Calculated properties

## 4H-silicon carbide, vanadium dopant on a Si site adjacent to a Cl dopant on a C site, 4H polytype, charge 0, spin 1, on the quasi-cubic site of C and the quasi-cubic site of Si, about Cs symmetry, nucleus: C with 4 Si at 1.87 to 1.89 Å, 4.04 Å from the atom with the most spin, mean of 4 alike
r2SCAN on HSE06 geometries results
remark: in a test radical the isotropic part was over 25% off the all-electron value
¹³C Fermi contact term a: 3.87 MHz
b(¹³C) (where A∥ = a + 2b): 0.50 MHz

## C (carbon) in Fd-3m, Sc_C defect, charge 0, spin 1/2, about Cs symmetry, nucleus: C with 4 C at 1.52 to 1.54 Å, 3.63 Å from the atom with the most spin, mean of 2 alike
r2SCAN on HSE06 geometries results
remark: in a test radical the isotropic part was over 25% off the all-electron value
¹³C Fermi contact term a: 7.95 MHz
b(¹³C) (where A∥ = a + 2b): 1.25 MHz